DFT results

Task: estimate the rev-vdW-DF2 result for O₃ on CH₃/Ru(0001) at a precoverage of 5.9 CH₃/nm² (A = 1.02 nm²) (remark: includes a transfer of charge that depends on the cell, and is probably overstated; an adsorbed state may be short-lived; only a state on top of the layer, and a chemisorbed one may have been missed; it may split as it lands).
Answer: longest O-O bond length within the adsorbate 1.35 Å